DFT results

the orthorhombic LaYO₃ (111) surface in Ibca was studied in band alignment (HSE06, as a correction to r²SCAN), where its conduction-band discontinuity ΔE_C with respect to InP (HSE06 hybrid functional) equals 3.24 eV, its valence-band discontinuity ΔE_v seen by holes from InP (HSE06 hybrid functional) equals 0.65 eV and its HSE06 barrier min(Φ_e, Φ_h) for injection from InP at the most stable surface equals 0.65 eV.
the tetragonal Gd₂Mo₃O₁₂ (201) surface in P-42₁m was studied in band alignment (HSE06, as a correction to r²SCAN), where its conduction-band discontinuity ΔE_C with respect to InP (HSE06 hybrid functional) equals 0.50 eV, its valence-band discontinuity ΔE_v seen by holes from InP (HSE06 hybrid functional) equals 3.24 eV and its HSE06 barrier min(Φ_e, Φ_h) for injection from InP at the most stable surface equals 0.50 eV.
Within band alignment (HSE06, as a correction to r²SCAN+rVV10), the orthorhombic CdVO₃Cl (010) surface in Pnma (against: InP) (remark: about 0.3 eV less on a face of like energy) is found to have a conduction-band discontinuity ΔE_C with respect to InP (HSE06 hybrid functional) of -0.27 eV and a minimum band offset relative to InP (HSE06) of -0.27 eV.
the wolframite-type MgWO₄ (010) surface was studied in band alignment (HSE06, as a correction to r²SCAN+U), where its conduction-band discontinuity ΔE_C with respect to InP (HSE06 hybrid functional) equals 1.05 eV, its valence-band discontinuity ΔE_v seen by holes from InP (HSE06 hybrid functional) equals 2.45 eV and its HSE06 barrier min(Φ_e, Φ_h) for injection from InP at the most stable surface equals 1.05 eV.
The (100) surface of zircon-type ScVO4 in I41/amd was studied in band alignment (HSE06, as a correction to r²SCAN), where its conduction-band discontinuity ΔE_C with respect to InP (HSE06 hybrid functional) equals -0.44 eV, its valence-band discontinuity ΔE_v seen by holes from InP (HSE06 hybrid functional) equals 3.25 eV and its HSE06 barrier min(Φ_e, Φ_h) for injection from InP at the most stable surface equals -0.44 eV.
Within band alignment (HSE06, as a correction to r²SCAN), the β-Bi₂Ti₄O₁₁ (110) surface is found to have a conduction-band discontinuity ΔE_C with respect to InP (HSE06 hybrid functional) of 0.95 eV, a valence-band discontinuity ΔE_v seen by holes from InP (HSE06 hybrid functional) of 1.27 eV and a HSE06 barrier min(Φ_e, Φ_h) for injection from InP at the most stable surface of 0.95 eV.
the rhombohedral Ag₂Ta₄O₁₁ (11-20) surface in R-3c was studied in band alignment (HSE06, as a correction to r²SCAN), where its conduction-band discontinuity ΔE_C with respect to InP (HSE06 hybrid functional) equals 0.36 eV, its valence-band discontinuity ΔE_v seen by holes from InP (HSE06 hybrid functional) equals 2.44 eV and its HSE06 barrier min(Φ_e, Φ_h) for injection from InP at the most stable surface equals 0.36 eV.
the orthorhombic YCrO₃ (121) surface in Pnma was studied in band alignment (HSE06, as a correction to r²SCAN) (remark: about 0.3 eV more on a face of like energy), where its conduction-band discontinuity ΔE_C with respect to InP (HSE06 hybrid functional) equals 1.97 eV.
the orthorhombic AlVMoO₇ (100) surface in Pnma was studied in band alignment (HSE06, as a correction to r²SCAN), where its conduction-band discontinuity ΔE_C with respect to InP (HSE06 hybrid functional) equals -1.68 eV, its valence-band discontinuity ΔE_v seen by holes from InP (HSE06 hybrid functional) equals 4.19 eV and its HSE06 barrier min(Φ_e, Φ_h) for injection from InP at the most stable surface equals -1.68 eV.
Within band alignment (HSE06, as a correction to r²SCAN+rVV10), the perovskite LaScO₃ (010) surface (against: InP) is found to have a conduction-band discontinuity ΔE_C with respect to InP (HSE06 hybrid functional) of 4.78 eV, a valence-band discontinuity ΔE_v seen by holes from InP (HSE06 hybrid functional) of -0.34 eV and a minimum band offset relative to InP (HSE06) of -0.34 eV.
the rhombohedral PbMgO₃ (11-20) surface in R-3 (against: InP) was studied in band alignment (HSE06, as a correction to r²SCAN), where its conduction-band discontinuity ΔE_C with respect to InP (HSE06 hybrid functional) equals -1.80 eV, its valence-band discontinuity ΔE_v seen by holes from InP (HSE06 hybrid functional) equals 2.84 eV and its minimum band offset relative to InP (HSE06) equals -1.80 eV.
Within band alignment (HSE06, as a correction to r²SCAN), the monoclinic Ca₂Mn₃O₈ (31-1) surface in C2/m is found to have a conduction-band discontinuity ΔE_C with respect to InP (HSE06 hybrid functional) of 0.38 eV, a valence-band discontinuity ΔE_v seen by holes from InP (HSE06 hybrid functional) of 1.76 eV and a HSE06 barrier min(Φ_e, Φ_h) for injection from InP at the most stable surface of 0.38 eV.
Within band alignment (HSE06, as a correction to r²SCAN), the triclinic Hf₃ZrO₈ (11-2) surface in P-1 is found to have a conduction-band discontinuity ΔE_C with respect to InP (HSE06 hybrid functional) of 1.84 eV, a valence-band discontinuity ΔE_v seen by holes from InP (HSE06 hybrid functional) of 2.31 eV and a HSE06 barrier min(Φ_e, Φ_h) for injection from InP at the most stable surface of 1.84 eV.
Within band alignment (HSE06, as a correction to r²SCAN), the (100) surface of Sc2SiO5 in C2/c (remark: about 0.4 eV less on a face of like energy) is found to have a conduction-band discontinuity ΔE_C with respect to InP (HSE06 hybrid functional) of 3.05 eV.
Within band alignment (HSE06, as a correction to r²SCAN), the orthorhombic Bi₂SiO₅ (310) surface in Cmc2₁ (remark: about 1.4 eV more on a face of like energy) is found to have a conduction-band discontinuity ΔE_C with respect to InP (HSE06 hybrid functional) of 0.95 eV.
the tetragonal Zr₃SiO₈ (001) surface in I-42m was studied in band alignment (HSE06, as a correction to r²SCAN) (remark: about 0.4 eV more on a face of like energy), where its conduction-band discontinuity ΔE_C with respect to InP (HSE06 hybrid functional) equals 1.18 eV and its HSE06 barrier min(Φ_e, Φ_h) for injection from InP at the most stable surface equals 1.18 eV.
Within band alignment (HSE06, as a correction to r²SCAN), the (210) surface of Ba2TiSi2O8 in P4bm (remark: from the mean of two faces 2.0 eV apart; about 0.8 eV more on a face of like energy; a learned potential puts a cut that couldn't be used 0.43 J/m² lower) is found to have a conduction-band discontinuity ΔE_C with respect to InP (HSE06 hybrid functional) of 2.65 eV.